PET-OMat-S (machine-learned potential) run on tetragonal HfAlC2 in P4/mmm finished: bulk modulus = 199 GPa
PBEsol run on orthorhombic Ga2AlIn4P7 in Imm2 finished: bulk modulus = 74 GPa
PBEsol run on orthorhombic Cu2SiSeTe2 in Cmc2_1 finished: bulk modulus = 65 GPa
PET-OMat-S (machine-learned potential) run on Rb3TlCl4 in I4/mmm finished: bulk modulus = 15 GPa
rVV10 run on rhombohedral CdNSe3 in R-3 finished: bulk modulus = 41 GPa
Stillinger-Weber (force field) run on triclinic Zn5CdS2Se4 in P1 finished: bulk modulus = 73 GPa
HSE03 run on monoclinic SrH2PbO2BrCl in Cm finished: bulk modulus = 24 GPa
PET-OMat-S (machine-learned potential) run on trigonal SnPb5Te6 in P-31m finished: bulk modulus = 36 GPa
HSE06 run on trigonal Pd9In2Sn in P-3m1 finished: bulk modulus = 157 GPa
PET-OMat-S (machine-learned potential) run on triclinic Na2Au2Ba2TeSe3 in P1 finished: bulk modulus = 26 GPa
PBEsol run on monoclinic YGa2AlN4 in Pm finished: bulk modulus = 160 GPa
PBEsol run on tetragonal SrMg2SnSi in I4mm finished: bulk modulus = 47 GPa
PBEsol run on rhombohedral Li3BaSr2P3 in R32 finished: bulk modulus = 44 GPa
r2SCAN run on HP3-SiS2 finished: bulk modulus = 30 GPa
HISS run on hexagonal ReIn in P6/mmm finished: bulk modulus = 181 GPa
SevenNet-0+D3(BJ) (machine-learned potential) run on monoclinic K2ScSbTe3S in Pm finished: bulk modulus = 28 GPa
PBEsol run on monoclinic Cd3HgSSeTe2 in Cm finished: bulk modulus = 47 GPa
MACE-MPA-0 (machine-learned potential) run on orthorhombic Co2Al2SnSi in Imma finished: bulk modulus = 126 GPa
rVV10 run on trigonal Hf2WSSe5 in P3m1 finished: bulk modulus = 39 GPa
PBEsol run on In3Ga2As4P in Cm finished: bulk modulus = 62 GPa
PBEsol run on MgInAl in Imma finished: bulk modulus = 47 GPa
PBEsol run on rhombohedral TeSO6 in R-3 finished: bulk modulus = 137 GPa
PET-MAD-S 1.6 (machine-learned potential) run on orthorhombic Cd3SnS2Se2 in Cmmm finished: bulk modulus = 64 GPa
PET-OMAD-S (machine-learned potential) run on monoclinic BaSb in C2/m finished: bulk modulus = 30 GPa
PBEsol run on monoclinic CuRuCo4Ni4 in P2/m finished: bulk modulus = 236 GPa
PBEsol run on tetragonal VNi2Si2 in P4/mbm finished: bulk modulus = 209 GPa
SevenNet-0 (machine-learned potential) run on Sr3CaO8 in P2 finished: bulk modulus = 81 GPa
SevenNet-l3i5 (machine-learned potential) run on trigonal V3Re2WP6 in P-31m finished: bulk modulus = 212 GPa
PET-OMAD-S (machine-learned potential) run on tetragonal Sr2CaSbBr3 in P4/mmm finished: bulk modulus = 29 GPa
PBEsol run on TiRhPdAg in Pmmm finished: bulk modulus = 199 GPa
PET-OMAD-S (machine-learned potential) run on hexagonal MoRh in P-6m2 finished: bulk modulus = 226 GPa
PET-MAD-S 1.6 (machine-learned potential) run on trigonal HfZr4TaN6 in P3m1 finished: bulk modulus = 230 GPa